Simulation summary

Ga3Zn3Mo in R-3m, #166 by PBEsol -> cell volume per atom 16 Å³ per atom